DFT results

Cs2CaSn2S4 (space group C2/m) / r2SCAN+rVV10 / nearest-neighbour bond length d(Sn–S) 2.51 Å / nearest-neighbour bond length d(Ca–S) 2.83 Å / nearest-neighbour bond length d(Cs–S) 3.46 Å
K2PbHgF6 (space group P4mm) / r2SCAN / nearest-neighbour bond length d(Hg–F) 2.27 Å / nearest-neighbour bond length d(Pb–F) 2.28 Å / nearest-neighbour bond length d(K–F) 2.74 Å
Ca2NbPt4Ge3 (space group P-4m2) / r2SCAN / nearest-neighbour bond length d(Pt–Ge) 2.44 Å / nearest-neighbour bond length d(Nb–Pt) 2.59 Å / nearest-neighbour bond length d(Ca–Ge) 3.12 Å
BaCd(CO3)2 (space group R-3) / r2SCAN / nearest-neighbour bond length d(C–O) 1.29 Å / nearest-neighbour bond length d(Cd–O) 2.28 Å / nearest-neighbour bond length d(Ba–O) 2.73 Å
AmCmV2O8 (space group I-4m2) / r2SCAN / nearest-neighbour bond length d(V–O) 1.71 Å / nearest-neighbour bond length d(Am–O) 2.39 Å / Cm–O nearest-neighbor distance 2.39 Å
Sc3RuPt2 (space group P4/mmm) / r2SCAN / nearest-neighbour bond length d(Sc–Ru) 2.78 Å / nearest-neighbour bond length d(Sc–Pt) 2.81 Å
C10H16Cl2Si2 (space group P21/c) / r2SCAN+rVV10 / nearest-neighbour bond length d(C–H) 1.09 Å / C–C nearest-neighbor distance 1.39 Å / nearest-neighbour bond length d(Si–C) 1.85 Å / nearest-neighbour bond length d(Si–Cl) 2.10 Å
Hf3Fe8Sn (space group R3m) / r2SCAN / Fe–Fe nearest-neighbor distance 2.47 Å / nearest-neighbour bond length d(Hf–Fe) 2.88 Å / nearest-neighbour bond length d(Fe–Sn) 2.90 Å